## tetragonal CoPt8 (space group I4/mmm)
r2SCAN+rVV10 results
density of states within about 0.2 eV of the Fermi energy: 1.028 states/eV per atom
spin polarization ratio near the Fermi energy: -15.86 %
largest local magnetic moment (spin contribution): 2.331 μ_B

## hexagonal Y2InN (space group P63/mmc)
DFT-PBEsol results
density of states within about 0.2 eV of the Fermi energy: 0.604 states/eV per atom
shear modulus (VRH average): 53.14 GPa
E_VRH: 133.2 GPa
elastic tensor component C11: 162.9 GPa
elastic tensor component C12: 55.88 GPa
elastic tensor component C13: 50.74 GPa

## orthorhombic Sc3Mo (space group Immm)
rMS-RPBEl results
density of states within about 0.2 eV of the Fermi energy: 1.157 states/eV per atom
⟨v_F⟩: 2.100 10⁵ m/s

## theta-dinickel silicide
DFT-r2SCAN results
density of states within about 0.2 eV of the Fermi energy: 0.547 states/eV per atom

## L10 VPt, under biaxial strain of +4.5% in the (100) plane, other dimensions fixed
DFT-HSE06 results
density of states within about 0.2 eV of the Fermi energy: 0.483 states/eV per atom
⟨v_F⟩: 6.407 10⁵ m/s
strain energy: 107.5 meV/atom
average in-plane normal stress (+ tensile, − compressive): 24.58 GPa

## hexagonal vanadium ditelluride (space group P63mc)
HSE06+D3(BJ) results
density of states within about 0.2 eV of the Fermi energy: 0.385 states/eV per atom
spin polarization ratio near the Fermi energy: 44.50 %
largest local magnetic moment (spin contribution): 1.859 μ_B

## cubic AuCu (space group Pm-3m)
HSE12s results
density of states within about 0.2 eV of the Fermi energy: 0.227 states/eV per atom

## orthorhombic CaZnSi (space group Imma), cell parameters taken from CaAlSi
optB88-vdW results
density of states within about 0.2 eV of the Fermi energy: 0.363 states/eV per atom